rhodium metal (#225), in compression along [100], other stresses relaxed by DFT (r2SCAN) -> length of the most stretched Rh–Rh bond at 0% compressive strain 2.687 Å, length of the most stretched Rh–Rh bond at 0.8% compressive strain 2.694 Å, length of the most stretched Rh–Rh bond at 2% compressive strain 2.704 Å, length of the most stretched Rh–Rh bond at 4% compressive strain 2.724 Å, length of the most stretched Rh–Rh bond at 6% compressive strain 2.746 Å, length of the most stretched Rh–Rh bond at 8% compressive strain 2.771 Å